Simulation summary

K2Se3 in Cmc21; r2SCAN meta-GGA; electronic dielectric permittivity εel (r2SCAN meta-GGA) 5.39
GaTaO4 in C2/m; r2SCAN meta-GGA; electronic dielectric permittivity εel (r2SCAN meta-GGA) 3.95
TlBa2TaO6 in Fm-3m; r2SCAN meta-GGA; electronic dielectric permittivity εel (r2SCAN meta-GGA) 4.83
NaSbSe2 in P21/c; r2SCAN meta-GGA; electronic dielectric permittivity εel (r2SCAN meta-GGA) 9.49
BiOI in I4/mmm; r2SCAN meta-GGA; electronic dielectric permittivity εel (r2SCAN meta-GGA) 5.94
K2Se2 in P-62m; r2SCAN meta-GGA; electronic dielectric permittivity εel (r2SCAN meta-GGA) 3.34
NaCdCl3 in R-3; r2SCAN meta-GGA; electronic dielectric permittivity εel (r2SCAN meta-GGA) 2.91
La2PtO2 in P-3m1; r2SCAN meta-GGA; electronic dielectric permittivity εel (r2SCAN meta-GGA) 7.66
CsSb4O6Cl in P6/mmm; r2SCAN meta-GGA; electronic dielectric permittivity εel (r2SCAN meta-GGA) 3.56
B4O5F2 in Pnma; r2SCAN meta-GGA; electronic dielectric permittivity εel (r2SCAN meta-GGA) 2.43
Na5Au(CO3)3 in P-1; r2SCAN meta-GGA; electronic dielectric permittivity εel (r2SCAN meta-GGA) 2.73
Na2H2S3O10F2 in P2/c; r2SCAN meta-GGA; electronic dielectric permittivity εel (r2SCAN meta-GGA) 2.09